First-principles data

r²SCAN run on monoclinic Cs₂CaSiO₄ (P2₁/m), temperature: 300 finished: lattice thermal conductivity in its best direction at 300 K by the Boltzmann equation in r2SCAN = 1.55 W/(m K), mean lattice thermal conductivity with one isotope of each element at 300 K by the Boltzmann equation in r2SCAN = 1.39 W/(m K), share of the heat-carrying phonons' scattering that is by four-phonon collisions at 300 K by the Boltzmann equation in r2SCAN = 14 %, free path beyond which half of the heat is carried at 300 K by the Boltzmann equation in r2SCAN = 15.5 nm
r²SCAN run on monoclinic Rb₂Ca₂TeO₆ (C2/m) finished: volume = 17.3 Å³ per atom
r2SCAN+U run on monoclinic NiWO₄ (P2/c) finished: net moment = 0.00 μB per atom
r2SCAN, of the electrons alone run on monoclinic LiAuF₄ (C2/c) finished: refractive index = 1.594, birefringence = 0.093
r2SCAN+rVV10, for the best-conducting or the mean polarisation run on froodite (PdBi₂) finished: energy of the lowest plasmon for the best-conducting or the mean polarisation = 12.73 eV
r²SCAN run on SrErMg2 (P4/mmm) (remark: 4f levels left out) finished: computed band gap = 0.00 eV
r²SCAN run on monoclinic PbCu₂Te₃ (P2₁/m) finished: share of sunlight that a flat surface absorbs = 56 %, plasmonic quality −ε1/ε2 at 633 nm = 0.00, reflectance at 633 nm = 36 %, transmittance of daylight through a film 10 nm thick = 31 %
anisotropic Eliashberg theory in PBEsol run on NaBi (P4/mmm) finished: superconducting temperature by anisotropic Eliashberg theory = 4.2 K [experiment: superconducting temperature 2.25 K (L1_0)]